Calculations on the band of the Si-O stretch of OH bonded to Si (mixed with the motion of the slab's own bonds; the lower in wavenumber of 2 such; 3 modes per cell) at the reacting site after the step O-SiMe3* + MoO2Cl2 → O-MoO2Cl* + SiMe3Cl (earlier: SiMe3(NMe2) binds at O-H and loses NMe2 as HNMe2) on α-cristobalite SiO2(101) with 4.9 single silanols per nm² (1.6 nm² cell) with r2SCAN+rVV10 (remark: such values missed their lab check in r2SCAN+rVV10; the product may have lower forms) yield an intensity-weighted harmonic frequency ΣI_iω_i/ΣI_i of 925 1/cm and a vibrational wavenumber in the harmonic approximation with hydrogen exchanged for deuterium of 918 1/cm.